a free-standing (110) slab of tetragonal (P42/nmc) HfO$_{2}$ with 6 cation layers (indexed with a = 3.6 Å, b = 3.6 Å, c = 5.2 Å, coverage of 1 HF per 26 Å² on each surface) was studied in one-shot HSE06 on r2SCAN+rVV10 orbitals and geometries (remark: not checked against measurements; it may have no barrier to the lower form; only metastable), where its surface energy per unit area (mean of both faces, relative to the crystal and free HF at 0 K) equals 0.5 J m-2 and its relative energy ΔE taking the bulk m-phase (P21/c) and isolated HF at 0 K as zero equals 292.0 meV per cation. a Pca2_1 ZrO$_{2}$ (110) slab in vacuum (12 cation layers) (c as the polar axis, unpassivated) was studied in LDA on r2SCAN+rVV10 geometries (remark: not checked against measurements), where its surface energy per unit area (mean of both faces) equals 1.7 J m-2, its relative energy with the bulk monoclinic (P21/c) phase set to zero equals 373.8 meV per cation, its energy of the parent bulk crystal relative to the bulk monoclinic (P21/c) phase equals 40.1 meV per cation and its magnitude of the vacuum-level offset between the two faces equals 0.01 eV.